r²SCAN+rVV10 gives Pb3La2Sn3S12 (Pmc21) a bulk modulus B0 of 59 GPa.

strained cells' stresses (r²SCAN+rVV10) gives rhombohedral Cu₃TiTe₃I (R3m) (temperature: 300, bands: hse06, carriers: electrons, doping: 19) a P-wave modulus M as provided to AMSET of 60 GPa.

r²SCAN, from the Fermi surface gives tetragonal La₅Rh₃ (I-4) a mean plasma energy ħω_p of 1.05 eV.

r²SCAN predicts that monoclinic ZnAu₂O₄ (C2/m) (temperature: 300) has a largest eigenvalue of κ_lat (r2SCAN, phonon BTE, T = 300 K) of 12.95 W/(m K), a directionally averaged lattice thermal conductivity κl at 300 K for a monoisotopic composition (Peierls–Boltzmann equation, r2SCAN) of 11.02 W/(m K), a fractional four-phonon contribution to the inverse lifetime of heat-carrying phonons at 300 K from Boltzmann transport theory at the r2SCAN level of 8.0 %, a Λ at κ_cum/κL = 0.5 (r2SCAN phonon BTE, 300 K) of 63.8 nm, a lattice thermal conductivity along the a axis at 300 K from the Boltzmann transport equation with r2SCAN of 8.87 W/(m K) and a b-axis lattice thermal conductivity at 300 K from the Boltzmann transport equation with r2SCAN of 12.95 W/(m K).